First-principles data

## vanadium(III) fluoride (VF$_3$) [Pm$\bar{3}$m], up-up-down-down spin configuration
GGA-PBEsol results
magnetization M: 0.00 μB per atom